Computed values

detailed balance with unit sticking on RPBE//rev-vdW-DF2 gives Al(N(CH3)2)Cl2 adsorbed on Al/Cu-terminated θ-CuAl2(101) (remark: the same calculation in rev-vdW-DF2 missed its lab check on binding energies) a log10 of the desorption rate constant in s⁻¹ (200 °C) of 8.4, a log10 of the desorption rate constant in s⁻¹ (300 °C) of 10.0 and a log10 of the desorption rate constant in s⁻¹ (400 °C) of 11.1.

HSE06//r2SCAN+rVV10 predicts that the removal of one surface atom as PBr3(g) on InP(110) surface carrying 2.7 adsorbed bromine atoms per nm², with no adsorbates beforehand (1.47 nm² surface cell) (remark: not checked against measurements; a rebuilt layer, which a real surface needn't reach; an upper bound) has a removal energy (at the easiest site found, with any ligands taken from the surface) of 4.03 eV.

B2GP-PLYP-D3(BJ)//ωB97X-D3(BJ) gives gaseous Te(NEt2)(OH) (name: (diethylamido)(hydroxo)tellurium) (remark: not checked against measurements) a vertical ionization energy of 7.94 eV, an adiabatic electron affinity of 0.64 eV and an anion vertical detachment energy of 1.96 eV.

harmonic transition-state theory on RPBE//rev-vdW-DF2 predicts that the reaction Co(tmeda)Cl2* + Si(CH3)3* → Co(tmeda)Cl* + SiCl(CH3)3* on Co(0001) (tmeda: tetramethylethylenediamine) (remark: a pose with a barely broken bond is lower; the barrier may be far too high, as the path may not begin at the reactant's lowest pose; the path may not begin at the reactant's pose; only an estimate, as no saddle converged) has a log10 of the backward rate constant in s⁻¹ (300 °C, per site at unit coverages) of -0.9.

r2SCAN+rVV10 gives a Co atom (in C2CoNO3; bonded to 2 C and N, and to 2 Ir of the surface) of reacted Co(CO)3(NO) (split into C2CoNO3 (on Ir) and CO (on Ir)) on clean (111) surface of iridium (adsorption density 0.98 nm⁻²) (remark: other products may be lower) a shortest bond length Co-C of 1.75 Å, a longest bond length Co-C of 1.91 Å, a bond length Co-N of 1.75 Å, a shortest bond length Co-Ir (to the surface) of 2.46 Å, a longest bond length Co-Ir (to the surface) of 2.56 Å and a height above the adsorbate-free surface's top heavy atom of 2.0 Å.

r2SCAN+rVV10 gives one triplet O2 molecule in borosilicate glass with four B to 15 Si (modelled as Si30B8O72) (at one cell's bottleneck, in a ring of 8 Si, 2 B and 10 O atoms, centred 1.85 Å from the nearest atom of the undisturbed glass, closest contact O to O 2.44 Å) (remark: not checked against measurements; the glass is a bond-switching model; the search can miss sites where the gas takes an electron or reacts) a barrier to permeation (highest point of the easiest path through the glass, relative to the free gas) of 0.76 eV, a barrier to diffusion (highest point of the easiest path through the glass, relative to the lowest site) of 1.09 eV and a zero-point correction to the barrier to permeation of 0.05 eV.

DFT-HSE06 predicts that a Co-for-Zn substitution in indium gallium zinc oxide (R3m) (modeled as ordered, net defect charge +1 e, N↑ − N↓ = 4) (remark: its small supercell probably lowers the symmetry) has an on-site force constant of Co (softest direction) of 12.7 eV/Å², an on-site force constant of Co (intermediate direction) of 13.7 eV/Å² and an on-site force constant of Co (stiffest direction) of 22.0 eV/Å².

RPBE//r2SCAN+rVV10 predicts that the reaction Ga(C2H5)3(g) + NH2* → NH(Ga(C2H5)2)* + C2H6(g) (exchange with a surface group; the two bonds swap partners) at a surface In atom on (0001) surface of InN, hydrogen-terminated away from the reaction site (H on 3 of every 4 surface atoms, including a neighbouring In, 1.30 nm² slab cell) (remark: not checked against measurements; the surface rearranged as it relaxed) has a reaction energy (from the separated reactants to the separated products) of -0.20 eV, a reaction energy (from the separated reactants to the adsorbed products, before desorption) of -0.03 eV and a desorption energy of the gaseous product of -0.17 eV.

ωB97X-D3(BJ) gives the reactant complex of the gas-phase ligand exchange YCl3 + SiH2Cl2 → YHCl2 + SiHCl3 (singlet) a Si-Cl distance (bond that the reaction forms) of 3.59 Å and a Si-Cl Mayer bond order (bond that the reaction forms) of 0.03.

rev-vdW-DF2 gives the band of the bend of OH bonded to two Hf (the highest in wavenumber of 7 such; one mode per cell) at the reacting site after the step O-HfCl3* + H2O → O-HfCl2(OH)* + HCl (earlier: HfCl4 binds at O-H and loses Cl as HCl) on amorphous HfO2 with 6.7 OH per nm² (1.2 nm² cell) (remark: not checked against measurements; one small patch, and a learned potential made the glass; the product may have lower forms) an infrared intensity (per cell, field normal to the surface) of 3.2 km/mol.

r2SCAN molecular dynamics predicts that the N primary knock-on atom (PKA) in gallium nitride (P63mc) (wurtzite, PKA bonded to 4 Ga, 192-atom supercell at 0 K, recoil direction [-1 0.57 0.43 0.55], 33° from the direction to a bonded neighbor, impact parameter 1.1 Å with the Ga atom 1.6 Å ahead) (remark: not checked against measurements; from the kinematics of one head-on collision with a free atom) has a minimum Xe ion energy to give the threshold recoil (for any lasting damage) of 47.1 eV and a minimum electron energy to give the threshold recoil (for any lasting damage) of 95.7 keV.

LAK ΔSCF on r2SCAN geometries predicts that an O atom (neighbours Ga at 1.84 Å (which has 4 O), Ga at 1.96 Å (5 O), In at 2.12 Å (5 O)) in amorphous In-Ga oxide (In:Ga = 1:5) (defect-free, quenched sample 7) (remark: not checked against measurements; a learned potential made the glass) has a core-level O 1s binding-energy shift (relative to its element's mean in the defect-free film) of -0.25 eV.